Calculated properties

La6Sb2AsBr6 in No. 162 by PET-MAD-S 1.6 (machine-learned potential) (remark: doubtful: it includes the strain energy of another functional's geometry) -> excess enthalpy over a mechanical mixture of P-3m1 La2SbBr2 and P-3m1 La2AsBr2 4.007 meV atom⁻¹
La6SbAs2Br6 in No. 162 by optB88-vdW (remark: doubtful: it includes the strain energy of another functional's geometry) -> excess enthalpy over a mechanical mixture of P-3m1 La2SbBr2 and P-3m1 La2AsBr2 6.482 meV atom⁻¹